First-principles data

reaction W((CH3)3CN)2(N(CH3)2)2* → W(CH3C(CH2)(CH3)N)((CH3)3CN)(N(CH3)2)2* + H* on W(110) by r²SCAN+rVV10//rev-vdW-DF2 (remark: this method puts whole depositions too far uphill) → ΔE of reaction with adsorbates at infinite separation -0.81 eV
C segregated to the coincidence interface between Cu(001) and TiN(001), Cu replaced by a solute atom 0.1 Å from the interface, coverage one solute per 0.83 nm², 13 and 9 surface cells matched, relative rotation 33.7°, TiN strained 1.5% and 1.5% by r2SCAN (remark: not checked against measurements; an idealized interface, with no sites tried inside the TiN) → energy change on moving the solute from an interstitial site in bulk Cu to the segregation site -1.23 eV
*CH2C(CH)O + *O → *CH2C(C)O + *OH on Ru(10-11) by harmonic transition-state theory on r²SCAN+rVV10//rev-vdW-DF2 (remark: the same calculation in rev-vdW-DF2 missed its lab check on barriers) → log10 of the forward rate constant in site⁻¹ s⁻¹ at 200 °C and unit coverages -1.2, log10 of the forward rate constant in site⁻¹ s⁻¹ at 300 °C and unit coverages 1.3, log10 of the forward rate constant in site⁻¹ s⁻¹ at 400 °C and unit coverages 3.1, log10 of the reverse rate coefficient in s⁻¹ per surface site at 300 °C, for unit coverages of the reacting species 0.6
a-SiO2 (4.1 OH/nm²), N atom (in a molecule with no bond to the surface; bonded to 2 C and Sn; accepting an H bond from O) of intact adsorbed Sn(NMe2)4, adsorbate coverage of 0.69 per nm² by PBEsol ΔSCF on r²SCAN+rVV10 geometries (remark: not checked against measurements; one small patch, and a learned potential made the glass; the surface is metastable, as it has a lower form; at best metastable, as a reacted form is lower) → N 1s XPS peak shift in binding energy, referenced to the N site bonded to 2 C and Sn in the gas-phase TDMASn precursor 1.29 eV